Simulation summary

- BaLaNO(010) surface (space group No. 29), 8.6 Å film: r²SCAN theoretical band gap 0.85 eV